r2SCAN meta-GGA predicts that tantalum diantimonide (C2/m) has a net magnetization of 0.00 μB per atom.

r2SCAN meta-GGA gives Gd5Sc3O12 (I212121) a modulus of rigidity (G) of 64 GPa and a Young modulus of 169 GPa.

r²SCAN, of the electrons alone, at long wavelengths gives Li4Al2Ti5Nb4O25 (P1) an optical birefringence of 0.105 and a refraction index of 2.165.

r²SCAN+rVV10 predicts that Tl3SbS3 (R3m) has an incompressibility of 25 GPa.